Simulation summary

DFT (PBEsol) run on wurtzite-phase ZnO, film orientation (0001), biaxial strain +1%, domain state: single (remark: not checked against measurements; may be wrong, to judge by measurements) finished: piezoelectric constant d33,f of a clamped film (along its normal) = 6.96 pm/V
rev-vdW-DF2//r2SCAN+rVV10 run on initially bare Cu(110), after adsorbing 2.8 Cl per nm², 0.72 nm² cell (remark: r2SCAN+rVV10 missed its lab check on level shifts) finished: work function = 5.48 eV, change in work function from the unmodified surface = 0.75 eV
ωB97M-V//ωB97X-D3(BJ) run on gas-phase dissociative electron attachment e⁻ + SiMe3(NHMe) → SiMe3 + NHMe⁻ (remark: not checked against measurements) finished: thermochemical threshold energy at 0 K = 4.03 eV
CCSD(T)//ωB97X-D3(BJ) run on reaction AlCl(OH)2(g) → AlCl(OH)(g) + OH(g) (remark: not checked against measurements) finished: bond dissociation energy at 0 K = 5.52 eV
hybrid DFT (HSE06) run on beta-Ga2O3 (C2/m), Cu on Ga's site, charge -1, spin 1/2, on the Ga site with 6 O at a mean 2.00 Å, about C1 symmetry, nucleus: Cu with 6 O at 1.95 to 2.25 Å, part of the defect and with the most spin (remark: transition-metal guests' couplings missed their lab check; much of the isotropic part may be the PAW potential's error; the orbital term is left out, and may be large) finished: isotropic ⁶³Cu hyperfine coupling a = -222 MHz
LC-ωPBE-D3(BJ)/SMD//B3LYP-D4 with no outer waters run on [Hg(H2O)6]²⁺ + C3H4N2 ⇌ [Hg(C3H4N2)(H2O)5]²⁺ + H2O in water, ligand, in any protonation state: imidazole (remark: the same calculation in ωB97M-V/SMD missed its lab check; the method's mean absolute error on like measurements is 8.8 log units) finished: log10 of the binding constant at 25 °C = 9.4
r2SCAN+rVV10 with HSE06 band edges run on orthorhombic germanium selenide, O substituting for Se (O_Se), μi = μi(pure element) for every species (remark: not checked against measurements) finished: formation energy with Fermi level in mid gap = -1.22 eV, most stable charge with Fermi level in mid gap = 0.00 e
transition-state theory on HSE06-D3(BJ)//r2SCAN+rVV10 run on clean germanium (100) surface with buckled dimers in a p(2×2) arrangement, etch step PF3(g) → F (on 1 Ge) + PF2 (on 1 Ge) (PF3 breaking its P-F bond), supercell cross-section 1.28 nm² (remark: not checked against measurements; a higher saddle may lie on the way) finished: log10 of the rate of crossing the barrier in s⁻¹ (from the gas at 1 Torr, per free site, 250 °C) = 1.3, log10 of the rate of crossing the barrier in s⁻¹ (from the gas at 1 Torr, per free site, 600 °C) = 1.6, log10 of the rate constant of crossing the barrier in s⁻¹ (from the adsorbed state, 25 °C) = 0.6, log10 of the rate constant of crossing the barrier in s⁻¹ (from the adsorbed state, 250 °C) = 5.8, log10 of the rate constant of crossing the barrier in s⁻¹ (from the adsorbed state, 600 °C) = 8.6
DFT (PBEsol) run on the Σ3 (441)/(225)[1-10] asymmetric tilt grain boundary in fcc Au (remark: not checked against measurements) finished: work of separation = 2.14 J/m²
PBEsol (partly with r2SCAN force constants) + T-matrix and Boltzmann transport run on 4H-silicon carbide, Au substituting for C (Au_C), 4H, hex. C site, net charge +3, 1E+20 defects/cc, excl. free-carrier scattering, orientation avg. (remark: the same calculation in r2SCAN missed its lab check on dopants that give free carriers; the defect's scattering is probably a little low; from a small supercell, whose images affect the defect strongly) finished: lattice thermal conductivity at 300 K (with only the defect's force-constant change) = 192 W/(m K)
optB88-vdW//r2SCAN+rVV10 run on clean (0001) facet of Co, reaction CoCp2 → C10H9Co* + H* (by C-H scission; CoCp2 = bis(cyclopentadienyl)cobalt) at a full inhibitor layer of acetylacetone (enol) (bound by Hacac → C5H7O2* + ½ H2; 2.7 per nm²), less one molecule per cell,, simulation cell cross-section 1.47 nm² (remark: not checked against measurements; its electronic state is in doubt) finished: transition-state energy (relative to the separated reactants) = -0.69 eV, activation barrier (from the adsorbed state) = 0.58 eV, shift of the transition-state energy by the inhibitor (inhibited less uninhibited surface, each at its best site) = 0.33 eV, reaction energy (from the separated reactants to the adsorbed products) = -1.33 eV
RPBE//rev-vdW-DF2 run on CHNH(a) → HCN(a) + H(a) on the Mo(321) facet (remark: not checked against measurements) finished: reaction energy (each species adsorbed separately) = -0.81 eV
TASK on r2SCAN geometries run on c-Ge (Fd-3m) containing 1.4×10²¹ Al atoms per cm³ on lattice sites (3.12 at.%), neutral dopants in a periodic supercell, undoped r2SCAN lattice parameters, without SOC, CBM taken at L (remark: not checked against measurements) finished: dopant scattering potential for holes (rms matrix element times cell volume, between states 0.78 Å⁻¹ apart and 0.40 eV from the band edge) = 72 eV Å³
HSE06 on r2SCAN geometries run on a-InGaZnO4 (low density, 5.53 g/cc), O vacancy (charge +1; the missing O was bonded to 2 In and 1 Ga; nearest metals Ga at 1.3 Å, In at 1.9 Å, In at 2.7 Å, Ga at 3.3 Å and Zn at 3.6 Å) (remark: not checked against measurements; a learned potential made the glass; this form is never the stable one in HSE06) finished: standard deviation of the whole ESR pattern from In, Ga and H hyperfine splittings = 209.9 mT, standard deviation of the whole ESR pattern from In, Ga and H hyperfine splittings (without the nucleus that adds most) = 37.2 mT, participation ratio of the spin (as a share of a cell of about 170 atoms) = 0.048
CCSD(T)//ωB97X-D3(BJ) run on gas-phase dissociative ionization e⁻ + SiH2(OiPr) → SiH(OiPr) + H⁺ + 2 e⁻ (remark: not checked against measurements) finished: thermochemical threshold energy at 0 K = 15.87 eV
rev-vdW-DF2//r2SCAN+rVV10 run on a-Si3N4 with an areal density of 4.3 per nm² for NH2 and 4.3 per nm² for NH, reaction [C5H7O2]* + WF6 → F* + [C5H7O2]WF5 at a full inhibitor layer of acetylacetone (enol) (bound by Hacac + NH2* → C5H7O2* + NH3; 3.4 per nm²), simulation cell cross-section 1.16 nm² (remark: not checked against measurements; a higher saddle may lie on the way; an unconfirmed saddle; its edge-sharing tetrahedra may be unusually reactive; its electronic state is in doubt; one patch of a glass that a learned potential made; the slab has a lower form) finished: activation barrier (from the adsorbed state) = 3.12 eV
ωB97M-V//ωB97X-D3(BJ) run on gaseous OsI2, name: osmium diiodide finished: Os 5d share of the orbital emptied by vertical ionization = 59 %, Os 6s share of the orbital emptied by vertical ionization = 38 %, root-mean-square radius of the orbital emptied by vertical ionization = 1.4 Å
r2SCAN on HSE06 geometries run on MgO (Fm-3m), vacancy of Mg next to interstitial H, charge +1, spin 1, about Cs symmetry, nucleus: O with 6 Mg at 2.05 to 2.14 Å, 5.9 Å from the atom with the most spin (remark: HSE06, which gave the structure, may spread the hole too far; in a test radical the isotropic part was over 25% off the all-electron value) finished: isotropic ¹⁷O hyperfine coupling a = -1.82 MHz, axial ¹⁷O hyperfine coupling b (A∥ = a + 2b) = -3.04 MHz
ωB97M-V//ωB97X-D3(BJ) run on gaseous GeClI2⁺, cation of: chlorodiiodogermyl radical finished: ground-state spin multiplicity = 1
PBE0-D3(BJ)/SMD//B3LYP-D4 run on attack of F⁻(aq) that cleaves the Ti–O linkage in Ti(OH)3–OSi(OH)3 (a molecular model of titanium silicate), 3 extra explicit H2O, [etchant] = 1 M, incoming ligand coordinates to the metal first (remark: this method missed its lab check; includes the metal's uptake of water; the metal may hold too few waters; forms with a further bridge, which can be much lower, were left out) finished: Gibbs energy of the product complex relative to the separated reactants (25 °C) = -6.9 kJ/mol
r2SCAN with HSE06 band edges run on HfO2 (Pca21), Au on Hf's site (remark: such peaks were too low in GaN) finished: emission peak if radiative (electron capture at charge -1) = 1.94 eV
RPBE run on Au4/Pt(111), most favorable adsorption geometry found, cluster unreacted with the surface (remark: the same calculation in r2SCAN+rVV10 missed its lab check; a larger cell may hold a lower, longer shape) finished: binding energy per atom against isolated adatoms (positive if bound) = 0.09 eV, energy to detach one atom as an isolated adatom = 0.16 eV, energy per atom relative to the bulk metal = 0.06 eV, binding energy per atom against free atoms (positive if bound) = 2.40 eV, energy to split into adsorbed clusters of 2 and 2 atoms = 0.22 eV
PBE0-D3(BJ)//ωB97X-D3(BJ) run on the gas-phase dissociation SnBr4 → SnBr3 + Br (remark: not checked against measurements) finished: bond dissociation energy at 0 K = 2.91 eV
r2SCAN+rVV10 run on initially bare α-MoO3(010), after adsorbing 0.8 HF per nm², 1.29 nm² cell (remark: from a provisional projection; the slab may be too thin) finished: mean F-H ICOHP (added F bonded to 1 H) = -9.38 eV, mean F-H bond order ICOBI (added F bonded to 1 H) = 0.68